First-principles data

r2SCAN+D4 run on Zr2(OH)2C [R-3m] finished: mass per unit volume = 5.24 g/cm3, D(EF) = 0.19 per eV per atom
DFT-r2SCAN run on cubic Gd2Ru2O7 (gadolinium ruthenate) [#227], (110) slab finished: surface formation energy = 1.4 J m⁻²
DFT-r2SCAN run on tetragonal Zr3Ge(110) surface [#86] finished: H adsorption energy (r2SCAN) = -0.99 eV
r2SCAN+rVV10 run on orthorhombic BaSc2Se4 [#62] finished: mass per unit volume = 5.02 g/cm3, energy above the convex hull of competing phases = -47 meV/atom, cohesive energy = 5.20 eV atom⁻¹
DFT-HSE06 run on hexagonal Be3ScN3 [#194] finished: calculated VBM–CBM gap = 2.5 eV
r2SCAN+rVV10 run on BaCu2O4 [Cmmm] finished: elastic shear modulus = 29 GPa, modulus of elasticity = 77 GPa
DFT-r2SCAN run on orthorhombic La3CBi [#62], face: (0 1 1) finished: area-averaged γ of the equilibrium crystal shape (ECS) = 0.72 J m⁻², area fraction of the dominant facet family in the Wulff shape = 23 %, equilibrium morphology flatness = 1.06, elongation of the equilibrium morphology = 1.03, sphericity (Wulff construction) = 0.96, nanoparticle formation energy (size 5 nm) = -0.500 eV atom⁻¹
DFT-r2SCAN run on orthorhombic Cr2B (dichromium boride) [#70], (013) slab finished: surface formation energy = 3.1 J m⁻²
DFT-r2SCAN run on Y3Ga3Ti2O12 [Ia-3d] (remark: the magnetic order is undecided) finished: maximum atomic magnetic moment μ_max = 0.70 μ_B, magnetization = 0.02 T, min(E_non-FM) − EFM = 0.0 meV per magnetic atom
DFT-r2SCAN run on cubic Ti7WN8 [#215], V_N× defect, in the nitrogen-rich limit finished: formation enthalpy = 0.6 eV
DD-r2SCANH with spin-orbit coupling run on CaYGaGeO6 [Pc] finished: energy by which the lowest direct gap exceeds the band gap with the DD-r2SCANH functional = 0.13 eV
r2SCAN+rVV10 run on cubic CeNi3 [#221] finished: ΔEf = -0.2 eV atom⁻¹